We ran transition-state theory on rev-vdW-DF2//r²SCAN+rVV10 on the reaction MoCl5 → MoCl4* + Cl* at a full inhibitor layer of tris(dimethylamino)(methyl)silane (bound by SiMe(NMe2)3 → SiC5H15N2* + C2H6N*; 1.3 per nm²) on bare Mo(110) (1.54 nm² cell, gas at 10 Pa) (remark: not checked against measurements; an upper limit; the adsorbed precursor is ionized, so this holds only at about one per cell; the inhibitors move aside, over an unknown barrier; with estimated vibrations) and found that its log10 of the net rate per site in s⁻¹ at 250 °C, for this reaction in the absence of competing ones is 4.1, its log10 of the net rate per site in s⁻¹ at 400 °C, for this reaction in the absence of competing ones is 2.8 and its log10 of the net rate per site in s⁻¹ at 550 °C, for this reaction in the absence of competing ones is -0.3. When the reaction Hf(NEtMe)4 → C12H31HfN4* + H* (by C-H scission; Hf(NEtMe)4 = tetrakis(ethylmethylamido)hafnium) at a full inhibitor layer of acetic acid (bound by AcOH → C2H3O2* + ½ H2; 6.7 per nm²), less one molecule per cell, on clean (111) surface of copper (A = 1.48 nm², P = 10 Pa) is calculated with transition-state theory on r²SCAN+rVV10 (remark: not checked against measurements; a product has no bond to the surface, and might desorb; an unconfirmed saddle; assumes that the H is carried off; the inhibitors move aside, over an unknown barrier; with estimated vibrations), the log10 of the net rate per site in s⁻¹ at 150 °C, for this reaction in the absence of competing ones is -10.4, the log10 of the net rate per site in s⁻¹ at 250 °C, for this reaction in the absence of competing ones is -9.3 and the log10 of the net rate per site in s⁻¹ at 350 °C, for this reaction in the absence of competing ones is -8.4. When the reaction O-H* + Ru(tmm)(CO)3 → O-Ru(CO)3(tmm·H)* (Ru(tmm)(CO)3 = tricarbonyl(trimethylenemethane)ruthenium) at a full inhibitor layer of ethanol (bound by EtOH + OH* → C2H5O* + H2O; 5.4 per nm²) on amorphous Al₂O₃ surface bearing 7.2 OH groups per nm² (A = 1.11 nm², P = 10 Pa) is calculated with transition-state theory on r²SCAN+rVV10 (remark: not checked against measurements; from a constrained structure, not a true saddle; one patch of a glass that a learned potential made; the final products' energy is unknown; the slab has a lower form; with estimated vibrations), the log10 of the net rate per site in s⁻¹ at 150 °C, for this reaction in the absence of competing ones is -48.4, the log10 of the net rate per site in s⁻¹ at 250 °C, for this reaction in the absence of competing ones is -39.5 and the log10 of the net rate per site in s⁻¹ at 350 °C, for this reaction in the absence of competing ones is -33.4. When the reaction SiPh(OMe)3 → SiPh(OMe)2* + OMe* (SiPh(OMe)3 = trimethoxy(phenyl)silane) on bare TiN(100) (1.16 nm² cell, gas at 10 Pa) is calculated with transition-state theory on rev-vdW-DF2//r²SCAN+rVV10 (remark: this method missed its lab check on sticking probabilities; crowded by its periodic images; the product can fall back, so it assumes a further step that takes 1 s), the log10 of the net rate per site in s⁻¹ at 150 °C, for this reaction in the absence of competing ones is -3.3, the log10 of the net rate per site in s⁻¹ at 250 °C, for this reaction in the absence of competing ones is -2.4, the log10 of the net rate per site in s⁻¹ at 350 °C, for this reaction in the absence of competing ones is -4.2 and the log10 of the net rate per site in s⁻¹ at 450 °C, for this reaction in the absence of competing ones is -5.8. When the reaction N-H* + MoCp2H2 → N-MoH2(C5H5)* + CpH (MoCp2H2 = bis(cyclopentadienyl)dihydridomolybdenum) at a full inhibitor layer of acetylacetone (enol) (bound by Hacac + NH2* → C5H7O2* + NH3; 3.4 per nm²), less one molecule per cell, on NH₂/NH-terminated amorphous Si₃N₄ (4.3 NH₂/nm², 4.3 NH/nm²) (A = 1.16 nm², P = 10 Pa) is calculated with transition-state theory on rev-vdW-DF2//r²SCAN+rVV10 (remark: not checked against measurements; a spectator ligand has slipped on or left its metal; its edge-sharing tetrahedra may be unusually reactive; one patch of a glass that a learned potential made; the slab has a lower form; with estimated vibrations), the log10 of the net rate per site in s⁻¹ at 150 °C, for this reaction in the absence of competing ones is -32.1, the log10 of the net rate per site in s⁻¹ at 250 °C, for this reaction in the absence of competing ones is -26.3 and the log10 of the net rate per site in s⁻¹ at 350 °C, for this reaction in the absence of competing ones is -22.3. We ran transition-state theory on r²SCAN+rVV10 on the reaction HfCl4 → HfCl3* + Cl* at a full inhibitor layer of butylamine (bound by BuNH2 + OH* → C4H10N* + H2O; 4.2 per nm²) on amorphous HfO₂ surface bearing 6.7 OH groups per nm² (A = 1.19 nm², P = 10 Pa) (remark: not checked against measurements; from a constrained structure, not a true saddle; one patch of a glass that a learned potential made; other bonds change too; the product can fall back, so it assumes a further step that takes 1 s; with estimated vibrations) and found that its log10 of the net rate per site in s⁻¹ at 150 °C, for this reaction in the absence of competing ones is 4.2, its log10 of the net rate per site in s⁻¹ at 250 °C, for this reaction in the absence of competing ones is 4.1 and its log10 of the net rate per site in s⁻¹ at 350 °C, for this reaction in the absence of competing ones is 3.0. When the reaction O-H* + Hf(NEtMe)4 → O-Hf(NEtMe)3* + HNEtMe (Hf(NEtMe)4 = tetrakis(ethylmethylamido)hafnium) at a full inhibitor layer of acetic acid (bound by AcOH + OH* → C2H3O2* + H2O; 3.4 per nm²), less one molecule per cell, on amorphous SiO₂ surface bearing 4.1 OH groups per nm² (A = 1.45 nm², P = 10 Pa) is calculated with transition-state theory on ωB97M-V//r²SCAN+rVV10 (remark: not checked against measurements; from a constrained structure, not a true saddle; one patch of a glass that a learned potential made; the separated products may be too high; the slab has a lower form; with estimated vibrations), the log10 of the net rate per site in s⁻¹ at 150 °C, for this reaction in the absence of competing ones is 1.5, the log10 of the net rate per site in s⁻¹ at 250 °C, for this reaction in the absence of competing ones is -0.3 and the log10 of the net rate per site in s⁻¹ at 350 °C, for this reaction in the absence of competing ones is -1.5. When the reaction SiMe3(NHSiMe3) → hmds* + H* (by N-H scission; SiMe3(NHSiMe3) = hexamethyldisilazane) on clean (0001) surface of ruthenium (A = 1.01 nm², P = 10 Pa) is calculated with transition-state theory on optB88-vdW//r²SCAN+rVV10 (remark: r2SCAN+rVV10 missed its lab check on sticking probabilities; assumes that the H is carried off; with estimated vibrations), the log10 of the net rate per site in s⁻¹ at 150 °C, for this reaction in the absence of competing ones is -5.7, the log10 of the net rate per site in s⁻¹ at 250 °C, for this reaction in the absence of competing ones is -5.2, the log10 of the net rate per site in s⁻¹ at 350 °C, for this reaction in the absence of competing ones is -4.8 and the log10 of the net rate per site in s⁻¹ at 450 °C, for this reaction in the absence of competing ones is -4.5. We ran transition-state theory on r²SCAN+rVV10 on the reaction HfCp(OMe)3 → Hf(C5H5)(OMe)2* + OMe* (HfCp(OMe)3 = (cyclopentadienyl)trimethoxohafnium) at a full inhibitor layer of acetic acid (bound by AcOH → C2H3O2* + ½ H2; 7.4 per nm²), less one molecule per cell, on clean (110) surface of tungsten (A = 1.48 nm², P = 10 Pa) (remark: not checked against measurements; from a constrained structure, not a true saddle; the final products' energy is unknown; the inhibitors move aside, over an unknown barrier; with estimated vibrations) and found that its log10 of the net rate per site in s⁻¹ at 150 °C, for this reaction in the absence of competing ones is -43.0, its log10 of the net rate per site in s⁻¹ at 250 °C, for this reaction in the absence of competing ones is -36.0 and its log10 of the net rate per site in s⁻¹ at 350 °C, for this reaction in the absence of competing ones is -31.2.